PBEsol ΔSCF on r²SCAN+rVV10 geometries gives a surface Rh atom (bonded to H and 9 Rh; level with the adsorbate-free surface's top heavy atom; one of 3 alike) beside the adsorbed product of the step N2H4 → NHNH2* + H* (N2H4 dissociates at a bond to H) on bare Rh(111) (coverage 1.01 per nm²) (remark: the product may have lower forms) a binding energy of the Rh 3d5/2 photoemission line (zero at the Fermi level, calibrated using one measured line) of 306.81 eV and a binding energy offset of the rhodium 3d5/2 photoemission peak from the substrate's own peak of -0.40 eV.